Computed values

A substitutional Fe impurity at the Mo site (Fe<sub>Mo</sub>) (next to 8 Mo) in ordered W<sub>0.375</sub>Mo<sub>0.625</sub> (Im-3m) (1 out of 20) was studied in PET-OMat-S (machine-learned potential), where its substitution energy equals 0.8 eV.